Calculated properties

At the a hydrogen-like model (on r2SCAN+rVV10's band mass) level, an antimony dopant on a silver site (Sb_Ag) in HgAg2GeTe2Se2 (C2) (remark: a hydrogen-like estimate) shows a defect's donor level by DD-RSH-CAM, below the conduction-band bottom of 0.01 eV and a defect's deepest level by DD-RSH-CAM, from the nearer band edge of 0.03 eV.
According to the study of a defect in DD-RSH-CAM (with r2SCAN+rVV10's lattice and size correction), interstitial Cl in bismuthinite (Bi2S3) (Pnma) has a defect's donor level by DD-RSH-CAM, below the conduction-band bottom of 0.50 eV, a defect's acceptor level by DD-RSH-CAM, above the valence-band top of 1.52 eV and a defect's deepest level by DD-RSH-CAM, from the nearer band edge of 0.91 eV.
According to the study of a defect in DD-RSH-CAM (with r2SCAN's lattice and size correction), oxygen on the vanadium site (O_V) in tetragonal VLaO4 (I4_1/amd) has a defect's donor level by DD-RSH-CAM, below the conduction-band bottom of 4.67 eV, a defect's acceptor level by DD-RSH-CAM, above the valence-band top of 3.99 eV and a defect's deepest level by DD-RSH-CAM, from the nearer band edge of 2.47 eV.
At the the study of a defect in DD-RSH-CAM (with r2SCAN's lattice and size correction) level, hydrogen in an interstitial position (H_i) in B4C (Cm) shows a defect's donor level by DD-RSH-CAM, below the conduction-band bottom of 1.61 eV.
At the the study of a defect in DD-RSH-CAM (in r2SCAN's lattice) level, interstitial F in CdZn3Se4 (P-43m) shows a defect's donor level by DD-RSH-CAM, below the conduction-band bottom of 2.08 eV, a defect's acceptor level by DD-RSH-CAM, above the valence-band top of 0.63 eV and a defect's deepest level by DD-RSH-CAM, from the nearer band edge of 0.63 eV.
According to the study of a defect in DD-RSH-CAM (with r2SCAN's lattice and size correction), Al on Ti's site in Sc2TiO5 (Cmc21) has a defect's donor level by DD-RSH-CAM, below the conduction-band bottom of 4.36 eV, a defect's acceptor level by DD-RSH-CAM, above the valence-band top of 2.29 eV and a defect's deepest level by DD-RSH-CAM, from the nearer band edge of 2.29 eV.
According to the study of a defect in DD-RSH-CAM (with r2SCAN+rVV10's lattice and size correction), interstitial Al in PbGe2I6 (R-3m) has a defect's donor level by DD-RSH-CAM, below the conduction-band bottom of 0.75 eV, a defect's acceptor level by DD-RSH-CAM, above the valence-band top of 2.05 eV and a defect's deepest level by DD-RSH-CAM, from the nearer band edge of 0.99 eV.
According to the study of a defect in DD-RSH-CAM (with r2SCAN+rVV10's lattice and size correction), tellurium in an interstitial position (Te_i) in InGeSe3 (P-31m) has a defect's donor level by DD-RSH-CAM, below the conduction-band bottom of 0.56 eV and a defect's deepest level by DD-RSH-CAM, from the nearer band edge of 0.61 eV.
According to the study of a defect in DD-RSH-CAM (with r2SCAN+rVV10's lattice and size correction), zinc in an interstitial position (Zn_i) in GaIn2BiS6 (P2_1/m) has a defect's donor level by DD-RSH-CAM, below the conduction-band bottom of 0.87 eV and a defect's deepest level by DD-RSH-CAM, from the nearer band edge of 0.87 eV.
At the the study of a defect in DD-RSH-CAM (with r2SCAN+rVV10's lattice and size correction) level, interstitial Te in AgZnGaTe3 (Cm) shows a defect's donor level by DD-RSH-CAM, below the conduction-band bottom of 1.25 eV and a defect's deepest level by DD-RSH-CAM, from the nearer band edge of 0.04 eV.
According to the study of a defect in DD-RSH-CAM (with r2SCAN's lattice and size correction), silver in an interstitial position (Ag_i) in ordered Mg0.75Zn0.25O (Cm) has a defect's donor level by DD-RSH-CAM, below the conduction-band bottom of 0.71 eV, a defect's acceptor level by DD-RSH-CAM, above the valence-band top of 5.71 eV and a defect's deepest level by DD-RSH-CAM, from the nearer band edge of 1.47 eV.
At the the study of a defect in DD-RSH-CAM (with r2SCAN+rVV10's lattice and size correction) level, Sn on In's site in InAsS4 (I-4) shows a defect's donor level by DD-RSH-CAM, below the conduction-band bottom of 1.36 eV, a defect's acceptor level by DD-RSH-CAM, above the valence-band top of 2.45 eV and a defect's deepest level by DD-RSH-CAM, from the nearer band edge of 1.36 eV.
According to the study of a defect in DD-RSH-CAM (with r2SCAN's lattice and size correction), a phosphorus dopant on a silicon site (P_Si) in low quartz (SiO2) has a defect's donor level by DD-RSH-CAM, below the conduction-band bottom of 2.39 eV, a defect's acceptor level by DD-RSH-CAM, above the valence-band top of 8.56 eV and a defect's deepest level by DD-RSH-CAM, from the nearer band edge of 2.39 eV.
According to the study of a defect in DD-RSH-CAM (with r2SCAN's lattice and size correction), C on Mg's site in Mg2C (Fm-3m) has a defect's donor level by DD-RSH-CAM, below the conduction-band bottom of 0.92 eV, a defect's acceptor level by DD-RSH-CAM, above the valence-band top of 1.53 eV and a defect's deepest level by DD-RSH-CAM, from the nearer band edge of 0.63 eV.
According to the study of a defect in DD-RSH-CAM (with r2SCAN+rVV10's lattice and size correction), hydrogen in an interstitial position (H_i) in In2CuAgTe2Se2 (C2) has a defect's donor level by DD-RSH-CAM, below the conduction-band bottom of 0.09 eV, a defect's acceptor level by DD-RSH-CAM, above the valence-band top of 1.08 eV and a defect's deepest level by DD-RSH-CAM, from the nearer band edge of 0.09 eV.
According to the study of a defect in DD-RSH-CAM (with r2SCAN+rVV10's lattice and size correction), copper in an interstitial position (Cu_i) in In2BiSe4I (Pnma) has a defect's donor level by DD-RSH-CAM, below the conduction-band bottom of 0.24 eV, a defect's acceptor level by DD-RSH-CAM, above the valence-band top of 2.22 eV and a defect's deepest level by DD-RSH-CAM, from the nearer band edge of 0.62 eV.
According to the study of a defect in DD-RSH-CAM (with r2SCAN's lattice and size correction), interstitial germanium (Ge_i) in ordered Ge0.125Si0.875 (P-43m) has a defect's donor level by DD-RSH-CAM, below the conduction-band bottom of 0.24 eV and a defect's deepest level by DD-RSH-CAM, from the nearer band edge of 0.24 eV.
According to the study of a defect in DD-RSH-CAM (with r2SCAN's lattice and size correction), Sn on V's site in Mg3V2O8 (Cmce) has a defect's donor level by DD-RSH-CAM, below the conduction-band bottom of 4.85 eV, a defect's acceptor level by DD-RSH-CAM, above the valence-band top of 2.93 eV and a defect's deepest level by DD-RSH-CAM, from the nearer band edge of 2.93 eV.
At the the study of a defect in DD-RSH-CAM (with r2SCAN's lattice and size correction) level, Er on Zr's site in Er4Zr3O12 (P-1) (remark: 4f levels left out) shows a defect's donor level by DD-RSH-CAM, below the conduction-band bottom of 5.29 eV, a defect's acceptor level by DD-RSH-CAM, above the valence-band top of 1.92 eV and a defect's deepest level by DD-RSH-CAM, from the nearer band edge of 1.92 eV.
At the the study of a defect in DD-RSH-CAM (with r2SCAN's lattice and size correction) level, mercury in an interstitial position (Hg_i) in Zn3SeS2 (Cc) shows a defect's donor level by DD-RSH-CAM, below the conduction-band bottom of 1.20 eV and a defect's deepest level by DD-RSH-CAM, from the nearer band edge of 1.20 eV.
According to the study of a defect in DD-RSH-CAM (on r2SCAN's structures), nitrogen in an interstitial position (N_i) in ordered Ga0.5Al0.5P (P-4m2) has a defect's donor level by DD-RSH-CAM, below the conduction-band bottom of 2.08 eV, a defect's acceptor level by DD-RSH-CAM, above the valence-band top of 1.51 eV and a defect's deepest level by DD-RSH-CAM, from the nearer band edge of 0.89 eV.
According to the study of a defect in DD-RSH-CAM (on r2SCAN+rVV10's structures), interstitial aluminum (Al_i) in Al4ZnS7 (Pmn2_1) has a defect's donor level by DD-RSH-CAM, below the conduction-band bottom of 1.94 eV, a defect's acceptor level by DD-RSH-CAM, above the valence-band top of 3.25 eV and a defect's deepest level by DD-RSH-CAM, from the nearer band edge of 1.94 eV.
At the the study of a defect in DD-RSH-CAM (with r2SCAN+rVV10's lattice and size correction) level, magnesium in an interstitial position (Mg_i) in Sn3F8 (P2_1/c) shows a defect's donor level by DD-RSH-CAM, below the conduction-band bottom of 3.00 eV and a defect's deepest level by DD-RSH-CAM, from the nearer band edge of 3.00 eV.
According to the study of a defect in DD-RSH-CAM (on r2SCAN's structures), a calcium dopant on a magnesium site (Ca_Mg) in ZnMg5O6 (C2/m) has a defect's donor level by DD-RSH-CAM, below the conduction-band bottom of 6.87 eV and a defect's deepest level by DD-RSH-CAM, from the nearer band edge of 0.56 eV.